Simulation summary

1. 4H-SiC (P63mc), B on C's site next to P on Si's site, 4H polytype, charge 0, on the C site with 4 Si at 1.89 Å and the Si site with 4 C at 1.88 to 1.89 Å: DFT-r2SCAN (remark: such values missed their lab check) initial-state E<sub>B</sub>(defective) − E<sub>B</sub>(pristine) for C 1s, averaged over 3 atoms 2.3 Å from the defect center 0.69 eV, initial-state E<sub>B</sub>(defective) − E<sub>B</sub>(pristine) for Si 2p, averaged over 3 atoms 2.4 Å from the defect center -0.61 eV, initial-state E<sub>B</sub>(defective) − E<sub>B</sub>(pristine) for Si 2p, averaged over 6 atoms 3.2 Å from the defect center 0.12 eV, initial-state E<sub>B</sub>(defective) − E<sub>B</sub>(pristine) for Si 2p, averaged over 2 atoms 3.9 Å from the defect center 0.09 eV